First-principles data

1. V-Zn compound V$_4$Zn$_5$ in I4/mmm, tetragonal: r²SCAN Δa/a (%) per 1% ΔV/V 0.30, percentage change in lattice constant c for a volume change of 1% 0.41
2. 2H-NbSe2 in P63/mmc: r2SCAN+rVV10 Δa/a (%) per 1% ΔV/V 0.14, percentage change in lattice constant c for a volume change of 1% 0.71
3. Al$_2$Ge$_2$O$_7$ in C2/c, monoclinic: r²SCAN Δa/a (%) per 1% ΔV/V 0.59, Δb/b (%) per 1% ΔV/V 0.21, percentage change in lattice constant c for a volume change of 1% 0.23
4. Lu-Ni-Al compound LuNiAl$_2$ in Cmcm, orthorhombic: r²SCAN Δa/a (%) per 1% ΔV/V 0.23, Δb/b (%) per 1% ΔV/V 0.42, percentage change in lattice constant c for a volume change of 1% 0.35